{"compound": "single gas-phase pair of neutral Ag and Pt atoms", "system": "lowest electronic state found, relative to the separate atoms", "method": "scalar-relativistic CCSD(T)", "remark": "not checked against measurements", "potential energy of interaction with the atoms 0.9 Å apart [eV]": 449.2, "potential energy of interaction with the atoms 1 Å apart [eV]": 280.1}
{"compound": "single gas-phase pair of neutral Cr and Mn atoms", "system": "lowest electronic state found, relative to the separate atoms", "method": "scalar-relativistic r2SCAN", "remark": "not checked against measurements", "potential energy of interaction with the atoms 1.1 Å apart [eV]": 27.42, "potential energy of interaction with the atoms 1.2 Å apart [eV]": 14.34, "potential energy of interaction with the atoms 1.3 Å apart [eV]": 7.200, "potential energy of interaction with the atoms 1.4 Å apart [eV]": 3.656, "potential energy of interaction with the atoms 1.5 Å apart [eV]": 2.037, "potential energy of interaction with the atoms 1.6 Å apart [eV]": 1.341}
{"compound": "an isolated pair of neutral Zn and Lu atoms", "system": "lowest electronic state found, relative to the separate atoms", "method": "scalar-relativistic ωB97M-V", "remark": "not checked against measurements", "potential energy of interaction with the atoms 0.8 Å apart [eV]": 420.5, "potential energy of interaction with the atoms 0.9 Å apart [eV]": 250.9, "potential energy of interaction with the atoms 1 Å apart [eV]": 155.6, "potential energy of interaction with the atoms 1.1 Å apart [eV]": 98.83, "potential energy of interaction with the atoms 1.2 Å apart [eV]": 63.61, "potential energy of interaction with the atoms 1.3 Å apart [eV]": 41.62}
{"compound": "an isolated pair of neutral Na and W atoms", "system": "lowest electronic state found, relative to the separate atoms", "method": "scalar-relativistic r2SCAN", "remark": "not checked against measurements; lacks spin-orbit coupling, which matters here", "potential energy of interaction with the atoms 1.5 Å apart [eV]": 13.22, "potential energy of interaction with the atoms 1.6 Å apart [eV]": 9.157, "potential energy of interaction with the atoms 1.8 Å apart [eV]": 4.320, "potential energy of interaction with the atoms 2 Å apart [eV]": 1.846, "potential energy of interaction with the atoms 2.2 Å apart [eV]": 0.490, "potential energy of interaction with the atoms 2.4 Å apart [eV]": -0.258}
{"compound": "single gas-phase pair of neutral Fe and Pt atoms", "system": "lowest electronic state found, relative to the separate atoms", "method": "scalar-relativistic LDA", "remark": "not checked against measurements", "potential energy of interaction with the atoms 0.7 Å apart [eV]": 726.4, "potential energy of interaction with the atoms 0.8 Å apart [eV]": 409.2, "potential energy of interaction with the atoms 0.9 Å apart [eV]": 238.1}
{"compound": "isolated Cs⁰–Cs⁰ atom pair", "system": "lowest electronic state found, relative to the separate atoms", "method": "scalar-relativistic Hartree-Fock", "remark": "not checked against measurements", "potential energy of interaction with the atoms 2.4 Å apart [eV]": 6.810, "potential energy of interaction with the atoms 2.6 Å apart [eV]": 4.214, "potential energy of interaction with the atoms 2.8 Å apart [eV]": 2.721, "potential energy of interaction with the atoms 3 Å apart [eV]": 1.816, "potential energy of interaction with the atoms 3.25 Å apart [eV]": 1.162, "potential energy of interaction with the atoms 3.5 Å apart [eV]": 0.777}
{"compound": "single gas-phase pair of neutral Lu and Tl atoms", "system": "lowest electronic state found, relative to the separate atoms", "method": "scalar-relativistic ωB97M-V", "remark": "not checked against measurements", "potential energy of interaction with the atoms 0.45 Å apart [eV]": 7622.3, "potential energy of interaction with the atoms 0.5 Å apart [eV]": 5357.9, "potential energy of interaction with the atoms 0.6 Å apart [eV]": 2725.4, "potential energy of interaction with the atoms 0.7 Å apart [eV]": 1501.6, "potential energy of interaction with the atoms 0.8 Å apart [eV]": 866.1, "potential energy of interaction with the atoms 0.9 Å apart [eV]": 517.4}
{"compound": "single gas-phase pair of neutral H and Ne atoms", "system": "lowest electronic state found, relative to the separate atoms", "method": "scalar-relativistic PBE0", "remark": "not checked against measurements", "potential energy of interaction with the atoms 0.6 Å apart [eV]": 13.91, "potential energy of interaction with the atoms 0.7 Å apart [eV]": 8.681, "potential energy of interaction with the atoms 0.8 Å apart [eV]": 6.039, "potential energy of interaction with the atoms 0.9 Å apart [eV]": 4.479, "potential energy of interaction with the atoms 1 Å apart [eV]": 3.387, "potential energy of interaction with the atoms 1.1 Å apart [eV]": 2.555}
{"compound": "single gas-phase pair of neutral He and As atoms", "system": "lowest electronic state found, relative to the separate atoms", "method": "scalar-relativistic MP2", "remark": "not checked against measurements", "potential energy of interaction with the atoms 0.07 Å apart [eV]": 8024.1, "potential energy of interaction with the atoms 0.1 Å apart [eV]": 4704.6, "potential energy of interaction with the atoms 0.125 Å apart [eV]": 3282.9, "potential energy of interaction with the atoms 0.15 Å apart [eV]": 2391.3, "potential energy of interaction with the atoms 0.2 Å apart [eV]": 1368.5, "potential energy of interaction with the atoms 0.25 Å apart [eV]": 843.3}
{"compound": "single gas-phase pair of neutral Be and Rb atoms", "system": "lowest electronic state found, relative to the separate atoms", "method": "scalar-relativistic PBE0", "remark": "not checked against measurements", "potential energy of interaction with the atoms 1.4 Å apart [eV]": 10.62, "potential energy of interaction with the atoms 1.5 Å apart [eV]": 7.918, "potential energy of interaction with the atoms 1.6 Å apart [eV]": 6.124, "potential energy of interaction with the atoms 1.8 Å apart [eV]": 3.936, "potential energy of interaction with the atoms 2 Å apart [eV]": 2.482, "potential energy of interaction with the atoms 2.2 Å apart [eV]": 1.503}
{"compound": "single gas-phase pair of neutral V and Os atoms", "system": "lowest electronic state found, relative to the separate atoms", "method": "scalar-relativistic ωB97M-V", "remark": "not checked against measurements; lacks spin-orbit coupling, which matters here", "potential energy of interaction with the atoms 1.6 Å apart [eV]": 0.572, "potential energy of interaction with the atoms 1.8 Å apart [eV]": -1.929}
{"compound": "single gas-phase pair of neutral Al and Ni atoms", "system": "lowest electronic state found, relative to the separate atoms", "method": "scalar-relativistic Hartree-Fock", "remark": "not checked against measurements", "potential energy of interaction with the atoms 1.8 Å apart [eV]": 3.244, "potential energy of interaction with the atoms 2 Å apart [eV]": 1.942}